Calculated properties

compound	case	method	remark	¹⁷O quadrupole coupling constant (C_Q) [MHz]	electric-field-gradient (EFG) asymmetry η
a-InGaZnO4 at a low density of 5.24 g/cm³	O atom (bonded to 1 In and 2 Zn; 3.56 Å from the defect) at interstitial H (charge -1; as a hydroxyl; nearest metals Ga at 2.5 Å, Ga at 2.7 Å, In at 2.7 Å, Ga at 3.3 Å and Zn at 3.3 Å)	r²SCAN	such values missed their lab check; a learned potential made the glass; metals trap two of the electrons, and in HSE06 such forms are almost never as stable as charge +1; includes a lasting rearrangement of the glass	3.86	0.84